Calculations on an O atom (bonded to 3 In; to 4 In without the defect; 2.92 Å from the defect) at an O vacancy (charge +2; the missing O was bonded to 3 In and 1 Ga; nearest metals Ga at 2.2 Å, In at 2.3 Å, In at 2.8 Å and Ga at 3.9 Å) in amorphous In-Ga-Zn oxide (In:Ga:Zn = 10:1:1) with r2SCAN (remark: not checked against measurements; a learned potential made the glass; includes a lasting rearrangement of the glass; without the cell's charged background, about 0.2 eV higher per unit of positive charge; with the core hole its sign may differ) yield an initial-state O 1s core-level binding energy shift relative to the O average in the defect-free film of -0.07 eV and a defect-induced initial-state shift in the O 1s binding energy of the same atom of -0.02 eV. Calculations on adsorbed SiCl4 → adsorbed SiCl3 + adsorbed Cl on Co/Si-terminated CoSi(100) bearing 1.3 iPr-amd ligands per nm² (1.56 nm² cell, iPr-amd: N,N'-diisopropylacetamidinate) with rev-vdW-DF2 (remark: this method missed its lab check on clean surfaces' barriers; DFT didn't follow the whole path; the clean surface's cell may differ in width) yield a coverage-induced shift of the transition-state energy from its clean-surface value, both relative to the gas phase of 0.12 eV. Calculations on the complex formed by a silver atom occupying a zinc lattice site and interstitial lithium in ZnO (charge +1, Cs symmetry, local vibrational mode: the 4th highest of 5, mostly of atoms other than the defect's Li, in a phonon gap) with r2SCAN (remark: its lab check passed, but had no case like this) yield a harmonic vibrational wavenumber of 343 cm-1 and a harmonic frequency with ⁶Li replacing ⁷Li at the defect's Li site of 344 cm-1. With RPBE//rev-vdW-DF2, we obtain for AlH2(acac)* on Al-terminated Ni2Al3(10-11) (acac: acetylacetonate) (remark: the same calculation in rev-vdW-DF2 missed its lab check on binding energies; a bond is so stretched that an adsorbate may be little more than its pieces) a Gibbs adsorption energy within the harmonic approximation at 200 °C and 10 Pa of 0.02 eV, a Gibbs adsorption energy within the harmonic approximation at 300 °C and 10 Pa of 0.35 eV and a Gibbs adsorption energy within the harmonic approximation at 400 °C and 10 Pa of 0.67 eV. Calculations on octafluorocyclobutane adsorbed on Ge(100)-(2×1), with one OH and one H on each dimer, and every OH on the same side of the row (adsorbed without dissociation, 0.78/nm²) with rev-vdW-DF2//r2SCAN+rVV10 (remark: not checked against measurements) yield an electronic adsorption energy ΔE_ads, exothermic negative of -0.35 eV. Calculations on Zn replacing Hf near the interface of an amorphous HfO2 layer on amorphous InGaZnO4 (at a depth of 2.6 Å in amorphous HfO2 from interface 2, 6-fold coordinated by O) with HSE06 (remark: one site in one model; shallow levels aren't counted; includes a wider rearrangement of the stack) yield a lowest-formation-energy charge state with the Fermi level at the valence band edge of amorphous InGaZnO4 of 2 e and a thermodynamically stable charge state for E_F at the a-InGaZnO4 CBM of -2 e. With RPBE//rev-vdW-DF2, we obtain for dissociation of adsorbed SiHCl3 into adsorbed SiHCl2 and adsorbed Cl on Ni-terminated δ-Ni2Si(100), axes ordered b < a < c, at a PF3 precoverage of 2.9 nm⁻² (in-plane cell area 1.05 nm²) (remark: the layer rearranges into a higher form than its reference, and a lower one may exist; an adsorbed state may be short-lived; it may split as it lands; the reactant is unbound in this method, so this means little) an activation barrier relative to the adsorbed reactant of 0.52 eV. With HSE06, we obtain for the complex formed by a hafnium atom occupying an aluminum lattice site and a titanium atom occupying an aluminum lattice site in AlN (charge -1, spin 3/2, about C1 symmetry, nucleus: Al with 4 N at 1.80 to 1.91 Å, 3.2 Å from the atom with the most spin) (remark: the ground state is unsure; the isotropic part lacks core polarization) a principal ²⁷Al hyperfine coupling of smallest magnitude of 16.0 MHz, an intermediate-magnitude principal value of the ²⁷Al hyperfine tensor of 16.4 MHz and a ²⁷Al principal hyperfine constant A_ii (largest in magnitude) of 19.3 MHz. With r2SCAN on HSE06 geometries, we obtain for the complex formed by an aluminum atom occupying a silicon lattice site and a vanadium atom occupying a silicon lattice site in 4H-SiC (4H, charge state -1, S = 1/2, hexagonal and quasi-cubic Si sites, approximately Cs symmetry) a total spin population on the Al atoms of 0.00 electrons, a total spin population on the C atoms of -0.06 electrons, a total spin population on the Si atoms of 0.08 electrons and a total spin population on the V atoms of 0.98 electrons. With PBE0-D3(BJ)//ωB97X-D3(BJ), we obtain for the gas-phase ligand exchange Ta((CH3)3CN)(N(CH3)2)3 + SiH2Cl2 → Ta((CH3)3CN)(N(CH3)2)2Cl + SiH2ClN(CH3)2 (remark: not checked against measurements) a ΔH_TS (298 K, singlet, step 1 of 2, vs. separated reactants) of -20.1 kJ/mol. Calculations on the reaction Ni(Me-amd)2* → Ni(CH3NC(CH3)NCH2)(Me-amd)* + H* on Al/Ni-terminated NiAl(110) precovered with 11.0 H per nm² (1.64 nm² cell, Me-amd: N,N'-dimethylacetamidinate) with RPBE//rev-vdW-DF2 (remark: the clean surface was searched harder than the layer) yield a coverage-induced shift of the transition-state energy from its clean-surface value, both relative to the gas phase of 0.91 eV. Calculations on the splitting of adsorbed H2 into 2 adsorbed hydrogen atoms on the molybdenum (110) surface carrying 3.6 PF3 species per square nanometer (in-plane cell area 1.12 nm²) with rev-vdW-DF2 yield a stretched H–H distance of the dissociating bond in the transition state of 1.03 Å, a transition-state imaginary-mode wavenumber with immobile slab atoms, sign dropped of 611 cm-1, a net adsorbate charge at the transition state from Bader analysis of -0.28 e and a ZPE(TS) − ZPE(reactant state) of -0.09 eV. Calculations on interstitial chlorine in zinc-blende ZnS with HSE06 (remark: a lower state may be missing; the host's gap may be too narrow; this method missed its lab check) yield a charge-state transition level (-1/+1) referenced to the VBM of 1.79 eV and a charge-state transition level (-1/+1) under the CBM of 1.58 eV. Calculations on the complex formed by a cadmium atom occupying a gallium lattice site and a scandium atom occupying a gallium lattice site in GaN (charge 0, spin 1/2, about Cs symmetry, nucleus: Ga with 4 N at 1.93 to 1.95 Å, 1.95 Å from the atom with the most spin, mean of 2 alike) with DD-PBE0 on HSE06 geometries yield a nuclear quadrupole coupling constant (NQCC) of gallium-69 of 13.7 MHz and an integrated spin magnetization in the atom's Voronoi volume of -0.005 electrons. With r2SCAN, we obtain for missing O atom with F added, near the boundary of amorphous La2O3 on amorphous SiO2 (at a depth of 3.1 Å in amorphous La2O3 from interface 1) (remark: one site in one model; a lower electronic state wasn't relaxed; not checked against measurements) a F dissociation energy to interstitial F 5.2 Å into a-La2O3, E_F at the CBM of a-La2O3 of -0.19 eV. Calculations on Pca2₁ HfO2 with 12.5% Ce on the cation sites (ε_xx = ε_yy = +2% referred to the polar phase's (001) plane, this phase's own lowest-energy orientation, one SQS realization, Hf28Ce4O64) with HSE06 on r2SCAN+rVV10 geometries (remark: not checked against measurements) yield a theoretical VBM–CBM gap (counting any defect levels) of 3.80 eV. Calculations on the reaction intermediate for cleavage of the In–O bond in In(OH)F(H2O)-OIn(OH)2(H2O) (In2O3 cluster model) by HCl in aqueous solution (3 further explicit waters, etchant at 1 mol/L, its parts already together, a path on which the metal first binds the new group; at this point: with the bond whole and a new group other than water on the metal) with B3LYP-D4/C-PCM yield an angle between the newly formed bond and the leaving-group bond of 171 degrees. With HISS + one-dimensional multiphonon theory with HSE06 coupling, we obtain for Ga on Al's site next to a vacancy of O in alpha-Al2O3 (R-3c) (net spin 0 μB at charge 0 and 1 μB at charge -1) (remark: such values missed their lab check badly, and real capture can be far faster) a direct nonradiative multiphonon electron capture cross section at T = 300 K, initial charge state 0 of 1.1e-15 cm². Calculations on a random distribution of I on the Ru sublattice of Ru (P63/mmc, hexagonal) (6.2 defects per 100 lattice sites, static lattice, directionally averaged) with LDA + Kubo-Greenwood on PBEsol geometries yield a residual (zero-temperature) resistivity of 56.4 μΩ·cm and a specific residual resistivity of the defects ρ_0/c of 9.0 μΩ cm per % of sites. Calculations on the conversion of adsorbed acac and HI into adsorbed Hacac and I on Cu(111) (Hacac: acetylacetone (enol), acac: acetylacetonate) with RPBE//rev-vdW-DF2 (remark: not checked against measurements) yield a ΔE_rxn (species adsorbed separately) of -1.85 eV. With ωB97M-V/SMD//B3LYP-D4 with no outer waters, we obtain for aqueous [MoO(C4H4O6)(OH)(H2O)2] (distorted octahedral, doublet, ligand bound by 1 alcohol O and 1 carboxyl O, protonated at alcohol O and carboxyl O; ligand, in any protonation state: L-tartrate) a Mo charge in Knizia's intrinsic atomic orbital scheme of 1.79 e, an IAO charge on the (2R,3R)-tartrate ligand of -1.04 e, an IAO partial charge of the OH ligand of -0.47 e, a mean IAO charge of the aqua ligands of 0.14 e, an oxo ligand charge (IAO) of -0.55 e and a q_IAO(most positive H) of 0.450 e. With RPBE on rescaled r2SCAN geometries, we obtain for the V_Ta–He complex in Ta2N (P-31m, trigonal) (He with 3 N in its coordination shell, energy to create the vacancy included, uptake from He gas, Ta removed to a pure Ta reservoir) (remark: not checked against measurements) a dissolution energy neglecting zero-point vibrations of 3.40 eV and an impurity solution energy after r2SCAN zero-point correction of 3.49 eV. With rev-vdW-DF2, we obtain for the C in-diffusion saddle point for the Al termination of Al3Ta(110) (carbon coverage 1.4 nm⁻², connecting the most favorable sites at most 2.15 Å and 2.15–5 Å beneath the surface) (remark: a whole plane shifted sideways, so it may depend on the slab's size) a height of the carbon atom over the uppermost atoms of the pristine surface of -4.56 Å, a C–Al nearest-neighbour distance of 1.85 Å, a C–Ta nearest-neighbour distance of 2.32 Å and a Bader effective charge of C of -2.65 e. With r2SCAN+rVV10, we obtain for Ge-doped wurtzite ZnO with Ge on 2.08% of cation sites and charge-compensating vacancies on 2.08% of cation sites (fully relaxed, single Zn46GeO48 SQS, single domain) (remark: not checked against measurements) a stiffness tensor element c11 of 196 GPa, a stiffness tensor element c12 of 122 GPa, a stiffness tensor element c13 of 108 GPa, a stiffness tensor element c33 of 207 GPa and a stiffness tensor element c44 of 35 GPa.